Computed values

CrFeCoSn (F-43m) was studied in PBEsol (remark: doubtful), where its formation energy equals 0.20 eV/atom.
Within PBEsol, Hg3SeTe2 (Pmm2) is found to have a formation energy of -0.16 eV/atom.
Within PET-OMat-S (machine-learned potential), cubic InCuNi (F-43m, #216) is found to have a formation energy of 0.12 eV/atom.
rhombohedral AuBa2As (R3m, #160) was studied in LDA, where its formation energy equals -0.83 eV/atom.
orthorhombic AlIrRuTa (Pmmm, #47) was studied in LDA (remark: doubtful: it includes the strain energy of another functional's geometry), where its formation energy equals -0.59 eV/atom.
Within vdW-DF-cx, tetragonal Bi2Ca2Sr3O2 (P-4m2, #115) is found to have a formation energy of -1.92 eV/atom.
Within r²SCAN, ScGaAlN3 (Imm2) is found to have a formation energy of -1.19 eV/atom.
Within PBEsol, trigonal MoTiZr (P3m1, #156) is found to have a formation energy of -0.01 eV/atom.
triclinic RbCsHOCl (P1, #1) was studied in HSE06, where its formation energy equals -1.60 eV/atom.
Within PBEsol, Cu2CdIn2Se5 (Cm) is found to have a formation energy of -0.43 eV/atom.
Within HSE06, monoclinic Ag2BaSiTe3Se (Cm, #8) is found to have a formation energy of -0.72 eV/atom.
Within PET-OMat-S (machine-learned potential), orthorhombic In5Ga2P7 (Imm2, #44) is found to have a formation energy of -0.27 eV/atom.
Within r2SCAN+SOC, tetragonal Al4Pt2RhRu (P4mm, #99) is found to have a formation energy of -0.99 eV/atom.
Na2TiF6 (P-62m) was studied in PET-MAD-S 1.6 (machine-learned potential), where its formation energy equals -3.32 eV/atom.
Within HSE06, orthorhombic VW3C4 (Cmm2, #35) is found to have a formation energy of -0.18 eV/atom.
WMo3N4 (P3m1) was studied in r²SCAN, where its formation energy equals -0.20 eV/atom.